Q: What does DFT-PBEsol give for the (100) surface of LaCo2Ga5 in Immm (9.9 Å film)?
A: The E_surf is 1.45 J/m2.

Q: What does DFT (r2SCAN) give for tin incorporated on the antimony sublattice (Sn_Sb) in CoNi2Sb in P4/mmm (12.5% Sn-doped)?
A: The electronic density of states near the Fermi level (within about 0.4 eV) is 0.858 states/eV per atom.

Q: What does DFT (LDA) give for a 2D form of LiCrBr4?
A: The theoretical width of the largest electronic gap close to EF is 0.570 eV and the theoretical ε(lowest unoccupied) − ε(highest occupied) is 0.570 eV.

Q: What does hybrid DFT (HSE06) give for the (11-20) surface plane of SrAuAg in P-6m2 (9.4 Å thick) (remark: doubtful: it includes the strain energy of another functional's geometry)?
A: The E_surf is 0.69 J/m2.